Calculations on a sheet of Bi2Sb2TeSe5 with PBE+D3(BJ) (remark: doubtful: it includes the strain energy of another functional's geometry) yield a mixing enthalpy ΔH_mix with respect to BiSbTe₃ and BiSbSe₃ in the same 2D structure of 24.54 meV per atom.